First-principles data

formula & space group & case & theory & remark & result \\
\hline
[Co(HO₂)(O₂)(H₂O)₄] in water & - & octahedral, quintet, ligand bound by 2 O, protonated at O; ligand, in any protonation state: peroxide & ωB97M-V/SMD//B3LYP-D4 with no outer waters & a ligand is largely a radical, so the oxidation state is only formal & lowest Wiberg bond order from Co to the ligand's O 0.20; highest Wiberg bond order from Co to the ligand's O 0.33; WBI_min(Co–OH2) 0.13; highest Wiberg bond index (WBI) between Co and a coordinated water molecule 0.15 \\
borosilicate glass with four B to 15 Si (modelled as Si30B8O72) & - & one Ar atom, at one cell's lowest site, centred 3.02 Å from the nearest atom of the undisturbed glass, closest contact Ar to O 3.20 Å, at rest & r2SCAN+rVV10 & the glass is a bond-switching model & QTAIM charge of Ar 0.00 e; Δr_max of the host atoms 0.18 angstrom; ΔE_strain of the amorphous host 0.01 eV \\
hydroxylated monoclinic HfO₂ (-111) facet with 2.3 terminal OH and 2.3 μ-OH groups per nm² & - & O atom (in C9H17HfN2O3; bonded to O and C; one of 2 alike) of the adsorbed product of the step O-Hf(C5H5)(NMe2)2* + O3 → O-Hf(NMe2)2(C5H5O3)* (earlier: HfCp(NMe2)3 binds at O-H and loses NMe2 as HNMe2), adsorbed at an areal density of 0.76/nm² & HSE06 ΔSCF on r2SCAN+rVV10 geometries & not checked against measurements; the product may have lower forms; less sure, as electrons probably drifted into a level that the hole pulls down & ΔBE(O 1s) vs. O bonded to O in O₃(g) -3.21 eV \\
Ge adatom on Mo(110) & - & - & transition-state theory on RPBE with r2SCAN+rVV10's prefactor & the same calculation in r2SCAN+rVV10 missed its lab check on barriers & adatom hop rate per path along the easy diffusion direction at 25 °C 910 s⁻¹; adatom hop rate per path along the easy diffusion direction at 100 °C 74000 s⁻¹; adatom hop rate per path along the easy diffusion direction at 250 °C 1.1e+07 s⁻¹; adatom hop rate per path along the easy diffusion direction at 400 °C 1.8e+08 s⁻¹ \\
amorphous InGaZnO₄ quenched at 3 K/ps & - & In atom (bonded to 6 O; 3.84 Å from the defect) at interstitial H (charge +1; as a hydroxyl; nearest metals Zn at 2.4 Å, Zn at 2.4 Å, In at 2.6 Å, Zn at 2.7 Å and In at 2.9 Å) & HSE06 on r2SCAN geometries & such values missed their lab check, which had only other elements; a learned potential made the glass & ¹¹⁵In quadrupolar coupling constant C_Q 260 MHz \\
amorphous TiSi2O6 & - & reaction Ti-O + H2O → Ti-OH + H-O of one molecule with one Ti-O bond, at one 1.8 Å bond picked as typical, with the attacked Ti bonded to 5 O, and the leaving O to 1 Si and 1 Ti at an angle of 123° to the bond & r2SCAN+rVV10 & a learned potential made the glass; other bonds change too & zero-point energy correction to the pre-reaction complex energy (relative to the free gas and the empty glass) 0.13 eV \\
cation-codoped polar orthorhombic Hf₀.₅Zr₀.₅O₂ containing Al (12.5% of cation sites) and Ta (12.5% of cation sites) & - & stress-free, one Hf₁₂Zr₁₂Al₄Ta₄O₆₄ SQS, monodomain, 1 = long axis, 3 = polarization direction with fluorite as the nonpolar reference & r2SCAN+rVV10 & not checked against measurements; uncertain, as one strain is very soft & piezoelectric coefficient d31 -14.8 pm/V; piezoelectric coefficient d32 -1.0 pm/V; piezoelectric coefficient d15 -11.1 pm/V; piezoelectric coefficient d24 4.6 pm/V \\
iridium & #225 & unsupported nanowire of diameter 0.81 nm with its axis along [111], made, 24-atom repeat unit, axial transport at 300 K & RPBE on rescaled r2SCAN geometries & not checked against measurements; functionals differ widely on its moments; the k-mesh may miscount a channel; very sensitive to the Fermi level & ballistic Landauer conductance 2.68 G₀; specific ballistic conductance G_b/A 0.397 ×10¹⁵ S/m²; ratio of ballistic conductance per cross-sectional area to that of the bulk 0.212; fraction of bulk conductivity at the same constant scattering time 0.0309; ballistic conductance fraction max(G↑, G↓)/(G↑ + G↓) 50 % \\
gas-phase dissociative ionization e⁻ + tBuSH → (CH3)2CSH + CH3⁺ + 2 e⁻ & - & parent molecule: tert-butanethiol & ωB97M-V//ωB97X-D3(BJ) & not checked against measurements & thermodynamic energy threshold E_thr at 0 K 13.24 eV \\
gallium nitride & - & Ga monovacancy, charge -2, spin 1/2, about Cs symmetry, nucleus: N with 4 Ga at 1.94 to 1.96 Å, 2.97 Å from the atom with the most spin, mean of 2 alike & r2SCAN on HSE06 geometries & in a test radical the isotropic part was over 25% off the all-electron value & isotropic part of the nitrogen-14 hyperfine tensor 5.30 MHz; ¹⁴N dipolar HFCC A_dip (A∥ = A_iso + 2A_dip) 2.15 MHz \\
gas-phase fragmentation of the rearranged GeBrI₃⁺ cation to I⁺ and neutral GeBrI₂ & - & - & ωB97M-V//ωB97X-D3(BJ) & not checked against measurements & reaction energy for dissociation at 0 K 3.28 eV \\
pseudomorphic Pt film on V(100) & - & - & rev-vdW-DF2 & the same calculation in r2SCAN+rVV10 missed its lab check on wetting & incremental formation energy per atom of layer 1 vs. unstrained bulk metal (negative values indicate wetting) -1.46 eV; formation energy per atom of monolayer 2 relative to the unstrained bulk metal 0.28 eV; formation energy per atom of monolayer 3 relative to the unstrained bulk metal 0.18 eV; γ(1 ML/substrate) − γ(bare substrate), with μ_metal = E_bulk -2.65 J/m^2; overlayer-to-subsurface energy difference per atom, E_sub − E_surf, for the first ML capped by one substrate layer 0.78 eV \\